Computed values

1. MgZnO2 (Pmc21), interstitial Co, an ordered alloy: HSE06 hybrid DFT (remark: a lower state may be missing; this method missed its lab check on levels) emission FWHM at room temperature for hole capture in charge state +1 0.76 eV
2. MgZnSe2 (P-4m2), B on Se's site, an ordered alloy: DD-RSH-CAM emission FWHM at room temperature for hole capture in charge state -1 0.46 eV
3. InAl3P4 (P-43m), Au on Al's site, an ordered alloy: HSE06 hybrid DFT emission FWHM at room temperature for hole capture in charge state -2 0.25 eV
4. cubic ZnTe (zinc telluride) (No. 216), Pt interstitial defect (Ptᵢ): DD-RSH-CAM (remark: a lower state may be missing; a charge may not be stable; this method missed its lab check on levels) FWHM at room temperature of the luminescence from electron capture by a centre of charge +1 0.23 eV